{"formula": "a-In-Ga-O (cation ratio In:Ga = 3:1)", "case": "In atom (bonded to 6 O at 2.12 to 2.26 Å), pristine structure from quench run 5", "xc": "LAK on r2SCAN geometries", "remark": "such values missed their lab check, which had only other elements; a learned potential made the glass", "indium-115 quadrupolar coupling C_Q [MHz]": -170}
{"formula": "In₂O₃ in the amorphous state", "case": "In atom (bonded to 5 O; 3.11 Å from the defect) at interstitial H (charge -1; as a hydroxyl; nearest metals In at 2.3 Å, In at 2.7 Å, In at 2.7 Å, In at 2.8 Å and In at 3.1 Å)", "xc": "r²SCAN", "remark": "such values missed their lab check, which had only other elements; a learned potential made the glass; it may ionize in a larger cell; metals trap two of the electrons, and in HSE06 such forms are almost never as stable as charge +1; includes a lasting rearrangement of the glass", "indium-115 quadrupolar coupling C_Q [MHz]": 109, "electric field gradient asymmetry parameter": 0.49}
{"formula": "a-In-Zn-O (cation ratio In:Zn = 2:1)", "case": "In atom (bonded to 6 O; to 5 O without the defect; 2.61 Å from the defect) at an O vacancy holding two H (charge 0; as two H on metals; the missing O was bonded to 4 In; nearest metals In at 1.7 Å, In at 2.4 Å, In at 2.4 Å, In at 2.8 Å and Zn at 3.7 Å)", "xc": "LAK on r2SCAN geometries", "remark": "such values missed their lab check, which had only other elements; a learned potential made the glass; includes a lasting rearrangement of the glass", "indium-115 quadrupolar coupling C_Q [MHz]": 359}
{"formula": "a-In-Zn-O (cation ratio In:Zn = 5:1)", "case": "In atom (bonded to 5 O; 3.31 Å from the defect) at interstitial H (charge +1; as a hydroxyl; nearest metals In at 2.6 Å, In at 2.8 Å, In at 2.9 Å, In at 2.9 Å and In at 3.1 Å)", "xc": "HSE06 on r2SCAN geometries", "remark": "such values missed their lab check, which had only other elements; a learned potential made the glass", "indium-115 quadrupolar coupling C_Q [MHz]": 105}
{"formula": "a-In-Ga-O (cation ratio In:Ga = 2:1)", "case": "In atom (with a share of the trapped electrons; neighbours O at 2.09, 2.14, 2.22 and 2.40 Å; nearest metal In at 2.76 Å; 2.55 Å from the defect) at interstitial H (charge -1; as a hydroxyl; nearest metals Ga at 2.5 Å, In at 2.5 Å, In at 2.9 Å, In at 2.9 Å and Ga at 2.9 Å)", "xc": "r²SCAN", "remark": "such values missed their lab check, which had only other elements; a learned potential made the glass; metals trap two of the electrons, and in HSE06 such forms are almost never as stable as charge +1; includes a lasting rearrangement of the glass", "indium-115 quadrupolar coupling C_Q [MHz]": 345, "electric field gradient asymmetry parameter": 0.60}
{"formula": "amorphous phase of In-Ga-Zn-O with 10:1:1 cation stoichiometry", "case": "In atom (bonded to 5 O; 3.86 Å from the defect) at interstitial H (charge -1; as a hydroxyl; nearest metals In at 2.7 Å, In at 2.8 Å, In at 2.8 Å, In at 3.0 Å and In at 3.0 Å)", "xc": "HSE06 on r2SCAN geometries", "remark": "such values missed their lab check, which had only other elements; a learned potential made the glass; metals trap two of the electrons, and in HSE06 such forms are almost never as stable as charge +1; includes a lasting rearrangement of the glass", "indium-115 quadrupolar coupling C_Q [MHz]": 242}
{"formula": "a-In-Zn-O (cation ratio In:Zn = 1:2)", "case": "In atom (bonded to 5 O; to 4 O without the defect; 3.88 Å from the defect) at interstitial H (charge -1; as a hydroxyl; nearest metals Zn at 2.4 Å, Zn at 2.4 Å, In at 2.6 Å, In at 2.7 Å and Zn at 2.7 Å)", "xc": "HSE06 on r2SCAN geometries", "remark": "such values missed their lab check, which had only other elements; a learned potential made the glass; it may ionize in a larger cell; metals trap two of the electrons, and in HSE06 such forms are almost never as stable as charge +1; includes a lasting rearrangement of the glass", "indium-115 quadrupolar coupling C_Q [MHz]": 249}
{"formula": "amorphous In-Ga-Zn oxide (In:Ga:Zn = 1:4:1)", "case": "In atom (bonded to 5 O at 2.05 to 2.39 Å), defect-free, quenched sample 8", "xc": "LAK on r2SCAN geometries", "remark": "such values missed their lab check, which had only other elements; a learned potential made the glass", "indium-115 quadrupolar coupling C_Q [MHz]": -195}